Simulation summary

Langmuir–Hinshelwood step Rh(CH2CHCH2)(CO)2* + H* → Rh(CO)2* + CH3CHCH2* on the (211) surface of Rh precovered with 11.2 H per nm², supercell area of 1.07 nm²
functional: rev-vdW-DF2
remark: the layer rearranges into a higher form than its reference, and a lower one may exist; the barrier may be too low, as DFT didn't follow the whole path; DFT didn't follow the whole path
Rh-C distance in the transition state (breaking bond): 2.14 Å
C-H distance in the transition state (forming bond): 1.50 Å
magnitude of the transition state's imaginary frequency (rigid slab): 842 cm-1
net Bader charge on the adsorbate in the transition state: -0.12 e
zero-point correction to the forward barrier: -0.02 eV